Simulation summary

## KBr (100)/RhF3 (10-14) junction
r2SCAN+rVV10 results
work per unit area to separate the interface into two free surfaces: 1.07 J m⁻²
minimum distance across the interface d_min: 2.34 Å
interfacial dipole shift: -2.96 eV

## MgBr2 (0001) on InI (010), fit 2
r2SCAN+rVV10 with HSE06 band edges results
valence band offset of MgBr2 with respect to InI: -3.34 eV
conduction band offset of MgBr2 with respect to InI: 0.704 eV

## P63mc InN(10-10) on Fm-3m ThO2(111)
r2SCAN+rVV10 results
work per unit area to separate the interface into two free surfaces: 1.18 J m⁻²
minimum distance across the interface d_min: 2.21 Å
interfacial dipole shift: 0.813 eV

## Fe (100)/Sr3Sn2O7 (100) junction
r2SCAN+rVV10 results
minimum distance across the interface d_min: 2.02 Å
interfacial dipole shift: 2.55 eV

## WSSe on Mo0.5W0.5S2
r2SCAN+rVV10 results
E_bind: 18.0 meV Å⁻²
interlayer distance d: 3.47 Å
dipole-induced potential step at the interface: -0.0753 eV

## Fm-3m Pt(110) on R-3m TlErS2(0001)
r2SCAN+rVV10 results
remark: this method failed a lab check: work of separation
work per unit area to separate the interface into two free surfaces: 1.12 J m⁻²

## HfGe/Si (111) interface
r2SCAN with HSE06 band edges results
Schottky barrier Φn: 0.0401 eV
Schottky barrier Φp: 1.08 eV

## Fm-3m Au(111) on R-3m CuInO2(01-12)
r2SCAN+rVV10 with HSE06 band edges results
remark: this method failed a lab check: a barrier's change between two metals on one substrate
Schottky barrier Φn: 0.689 eV
Schottky barrier Φp: 0.998 eV

## Pt(001) on La2O3(0001) (A-type sesquioxide structure)
r2SCAN+rVV10 with HSE06 band edges results
Schottky barrier Φn: 2.98 eV

## GaSb (110)/CuInTe2 (110) junction
r2SCAN+rVV10 results
work per unit area to separate the interface into two free surfaces: 1.10 J m⁻²
minimum distance across the interface d_min: 2.53 Å
interfacial dipole shift: -0.0286 eV

## In (101) contact to AlInN2 (100) [wurtzite (11-20)], fit 3
r2SCAN+rVV10 with HSE06 band edges results
remark: this method failed a lab check: a barrier's change between two metals on one substrate
Schottky barrier Φn: 0.679 eV
Schottky barrier Φp: 1.84 eV

## Al4 Ho3 Pt2 [P-6, No. 174]
PBEsol results
remark: 4f moments left out
net magnetic moment μ: 0.0 Bohr magnetons per atom

## Dy2O3 (110)/tetragonal HfO2 (100) junction
r2SCAN+rVV10 results
work per unit area to separate the interface into two free surfaces: 3.25 J m⁻²
minimum distance across the interface d_min: 2.08 Å
interfacial dipole shift: -1.21 eV

## YAlO3 (100) on ScTaO4 (110)
r2SCAN+rVV10 with HSE06 band edges results
valence band offset of YAlO3 with respect to ScTaO4: -0.0269 eV
conduction band offset of YAlO3 with respect to ScTaO4: 1.54 eV

## Cr (110) on CaWO4 (001)
r2SCAN+rVV10 results
equilibrium interfacial distance d0: 1.61 Å

## SiGe (110)/ilmenite-type CaSnO3 (10-14) junction
r2SCAN+rVV10 results
work per unit area to separate the interface into two free surfaces: 1.90 J m⁻²
minimum distance across the interface d_min: 1.64 Å
interfacial dipole shift: 1.11 eV

## Im-3m Ta(110) on Fm-3m CdF2(110), fit 2
r2SCAN+rVV10 with HSE06 band edges results
remark: this method failed a lab check: a barrier's change between two metals on one substrate
Schottky barrier Φn: -0.00696 eV
Schottky barrier Φp: 5.23 eV

## LiBr (100)/CaS (100) junction
r2SCAN+rVV10 results
work per unit area to separate the interface into two free surfaces: 0.814 J m⁻²
minimum distance across the interface d_min: 2.58 Å
interfacial dipole shift: 0.567 eV

## F6 Li2 Lu1 Na1 [R3, No. 146]
r2SCAN results
density ρ: 4.58 g/cm3
energy relative to the most stable decomposition products: 95 meV atom⁻¹
cohesion energy: 4.93 eV per atom

## Pna21 CdP2(010) on Pnma Sr3SiO(010)
r2SCAN+rVV10 with HSE06 band edges results
valence band offset of CdP2 with respect to Sr3SiO: -0.894 eV
conduction band offset of CdP2 with respect to Sr3SiO: 0.540 eV

## BaO (100)/SrMoO4 (001) junction
r2SCAN+rVV10 results
work per unit area to separate the interface into two free surfaces: 0.751 J m⁻²
minimum distance across the interface d_min: 2.54 Å
interfacial dipole shift: -1.74 eV

## In0.1875Ga0.8125As0.25Sb0.75/AlAsSb (Sb content 50%) interface (substrate: In0.5Ga0.5As(001))
HSE06+SOC results
conduction band offset of AlAs0.5Sb0.5 with respect to In0.1875Ga0.8125As0.25Sb0.75: 0.303 eV
valence band offset of In0.1875Ga0.8125As0.25Sb0.75 with respect to AlAs0.5Sb0.5: 0.790 eV
computed bandgap of In0.1875Ga0.8125As0.25Sb0.75: 0.460 eV
computed bandgap of AlAs0.5Sb0.5: 1.55 eV

## In (101) contact to Li2S (111)
r2SCAN+rVV10 with HSE06 band edges results
remark: this method failed a lab check: a barrier's change between two metals on one substrate
Schottky barrier Φn: 2.05 eV
Schottky barrier Φp: 2.28 eV

## Al5 Mo1 O9 [P-3, No. 147]
r2SCAN results
cell volume per atom: 9 Å^3/atom